We ran r2SCAN meta-GGA on CeThPu2P4 (No. 10) and found that its volume per atom is 24.6 Å³ per atom. When Ca2Bi2O5 (No. 14) is calculated with r2SCAN meta-GGA, the C46 is -4.0 GPa. We ran r2SCAN meta-GGA on the 119Sn Mössbauer spectrum of Ba3AgSn3 (No. 12) and found that its mean IS (vs. CaSnO3 or SnO2) is 2.02 mm/s. When Ni3Cu (No. 139) is calculated with r2SCAN meta-GGA, the magnetic moment per atom is 0.44 μB/atom. We ran r2SCAN meta-GGA on TaVW14 (No. 65) and found that its ⟨V_Bader⟩(Ta) is 13.9 Å³, its ⟨V_Bader⟩(V) is 10.3 Å³ and its ⟨V_Bader⟩(W) is 16.4 Å³. We ran r2SCAN meta-GGA on Ti2MnCoPt2Al2 (No. 115) and found that its largest sphere-integrated spin magnetisation is 1.65 Bohr magnetons. When Hf2Pd3Pt (No. 99) is calculated with r2SCAN meta-GGA, the K_0 is 180 GPa. We ran HSE06 hybrid DFT on MnCrTi(PO4)3 (No. 161) and found that its maximum magnitude of the atomic-sphere moment μ(Mn) is 4.34 Bohr magnetons and its maximum magnitude of the atomic-sphere moment μ(Cr) is 2.41 Bohr magnetons. When K2CrOF5 (No. 63) is calculated with r²SCAN+U, the Néel temperature T_N is 0.64 K, the magnetic transition temperature from mean-field theory (MFT) is 0.84 K, the Curie–Weiss temperature is -0.60 K, the total magnon bandwidth W_mag is 0.50 meV, the largest spin-wave velocity is 0.23 km s⁻¹ and the minimum spin-wave velocity is 0.14 km s⁻¹. We ran r²SCAN+rVV10 on YHBrCl (No. 187) and found that its in-plane (ab) electron effective mass is 2.1 m0 and its m_e*[001] is 1.9 m0. When Sr4HfZr3O12 (No. 2) is calculated with r2SCAN meta-GGA, the electron band mass is 0.83 m0. We ran r²SCAN+rVV10 on C12H6N4 (No. 2) and found that its formation energy per atom is 0.15 eV atom⁻¹. We ran r2SCAN meta-GGA on Sc2RhPd (No. 225) and found that its reflectivity at 450 nm is 28 %, its reflectivity at 550 nm is 45 %, its reflectivity at 633 nm is 54 % and its reflectivity at 650 nm is 56 %. When SrYAu (No. 129) is calculated with r2SCAN meta-GGA, the hyperbolic window width is 0.00 eV and the mean imaginary part of the interband dielectric function from 800 to 2500 nm is 18. When CoCuGe (No. 129) is calculated with r2SCAN meta-GGA, the bare conduction-electron plasma energy E_p is 3.30 eV, the smallest principal value of unscreened ħω_p is 2.43 eV, the lowest plasmon energy ħω_pl is 17.48 eV, the LSPR quality factor −ε′/ε″ (λ = 633 nm) is 0.16, the solar absorptance α_s (opaque) is 41 % and the fraction of daylight transmitted by a 10-nm-thick film is 22 %. When GaAl2 (No. 70) is calculated with r2SCAN meta-GGA, the absorption cross section per unit volume of a small sphere in water from 400 to 700 nm is 2.1 μm²/μm³ and the absorption cross section per unit volume of a small sphere in water from 700 to 1350 nm is 0.74 μm²/μm³.